Q: What does r2SCAN give for K migration by the vacancy mechanism in V2AlC in P63/mmc (on Al's site, paired with a vacancy of Al)?
A: The magnetic moment of K at the transition state is 0 μB, the relaxation volume at the saddle point is 13.9 Å3, the shortest K–V separation in the transition-state geometry is 2.67 angstrom and the shortest K–Al separation in the transition-state geometry is 2.94 angstrom.